DFT results

Crystal	Space group	Theory	m_pol (holes) [m₀]
β-vanadium(V) oxide	-	r2SCAN+rVV10 and r2SCAN	7.5
strontium arsenide (Sr3As2)	Pnma, #62	r2SCAN+rVV10 and r2SCAN	1.4
SrDy2Al2O7	I4/mmm	DFT-r2SCAN	5.3
PtTiSi	F-43m, #216	DFT-r2SCAN	1.2
Nb2BaN4	Cc, #9	DFT-r2SCAN	7.5
InAgTeSe	Cc, #9	r2SCAN+rVV10 and r2SCAN	0.27
ordered Hf0.5Ti0.5S2	C2/m, #12	r2SCAN+rVV10 and r2SCAN	1.2
ZrHo2S5	Pnma, #62	DFT-r2SCAN	0.75
Bi2Ba3TeO9	P-3c1, #165	DFT-r2SCAN	3.1
ZrSeS	P3m1, #156	r2SCAN+rVV10 and r2SCAN	0.62
Cu2Al2TeS3	C2	DFT-r2SCAN	0.89
Ba2CaSe3	P-3m1	r2SCAN+rVV10 and r2SCAN	0.97
Y2SrSe4	Pnma, #62	r2SCAN+rVV10 and r2SCAN	1.3
hexagonal cadmium hydroxide	-	r2SCAN+rVV10 and r2SCAN	3.1
sodium hexathiohypodiphosphate (Na4P2S6)	C2/m, #12	DFT-r2SCAN	5.2
aluminium oxyhydroxide (AlO(OH))	Cmc2_1, #36	r2SCAN+rVV10 and r2SCAN	5.3
Rb3P6N11	P4_132, #213	DFT-r2SCAN	5.5
Mg2Cd2TeSe3	C2	r2SCAN+rVV10 and r2SCAN	0.91
ZrScAgSe4	Imma, #74	r2SCAN+rVV10 and r2SCAN	0.46
ScBiSe3	R3m, #160	r2SCAN+rVV10 and r2SCAN	0.94
GaInZnSe3S	P1, #1	r2SCAN+rVV10 and r2SCAN	0.95
Ag2InAlSe4	I-4	r2SCAN+rVV10 and r2SCAN	0.80
ordered Mg0.5Cd0.5Te	Pm, #6	r2SCAN+rVV10 and r2SCAN	0.64
ordered CdTe0.25Se0.5S0.25	I-42m, #121	r2SCAN+rVV10 and r2SCAN	0.64